Simulation summary

Crystal	System	Theory	Remark	Result
the transition state of the gas-phase silylation WH2Cp2 + SiH4 → WH2(SiH3)Cp + CpH	singlet path, step 1 of 2	ωB97X-D3(BJ)	-	W-C distance (bond that the reaction breaks) 2.27 Å; W-C Mayer bond order (bond that the reaction breaks) 2.36; H-Si distance (bond that the reaction breaks) 1.59 Å; H-Si Mayer bond order (bond that the reaction breaks) 0.59; W-Si distance (bond that the reaction forms) 2.84 Å; W-Si Mayer bond order (bond that the reaction forms) 0.39
gaseous W(CO)(NO)⁺	triplet, cation of: carbonyl(nitrosyl)tungsten	ωB97X-D3(BJ)	a ground state's spin is unsure	W-C distance 2.025 Å; W-N distance 1.775 Å; C-W-N angle 87 degrees
gaseous WMe3⁻	triplet, anion of: trimethyltungsten	ωB97X-D3(BJ)	-	W-C distance (center to ligand) 2.128 Å; C-W-C angle 117 degrees
gaseous W(vinyl)F5	name: pentafluoro(vinyl)tungsten	ωB97X-D3(BJ)	-	W-C distance (center to ligand) 2.094 Å; shortest W-F distance (center to ligand) 1.847 Å; longest W-F distance (center to ligand) 1.871 Å; smallest C-W-F angle 82 degrees; largest C-W-F angle 159 degrees; smallest F-W-F angle 83 degrees
gaseous W(iPr)Cl5	-	PBE0-D3(BJ)	-	W-C distance (centre to ligand) 2.178 Å; shortest W-Cl distance (centre to ligand) 2.269 Å; longest W-Cl distance (centre to ligand) 2.347 Å; intrinsic atomic orbital charge on the central W 1.35 e; Bader charge on the central W 2.43 e
gaseous W(CF3)Cl5	name: pentachloro(trifluoromethyl)tungsten	ωB97X-D3(BJ)	-	W-C distance 2.235 Å; shortest W-Cl distance (center to ligand) 2.241 Å; longest W-Cl distance (center to ligand) 2.326 Å; smallest C-W-Cl angle 75 degrees; largest C-W-Cl angle 155 degrees; smallest Cl-W-Cl angle 80 degrees
gaseous W(CO)2(N2)	name: dicarbonyl(dinitrogen)tungsten	ωB97X-D3(BJ)	-	W-C distance (center to ligand) 1.902 Å; W-N distance (center to ligand) 1.978 Å; C-W-C angle 86 degrees; C-W-N angle 91 degrees
gaseous W(C6H6)2	-	PBE0-D3(BJ)	-	W-C distance (centre to ligand) 2.266 Å; intrinsic atomic orbital charge on the central W 0.37 e; Bader charge on the central W 1.09 e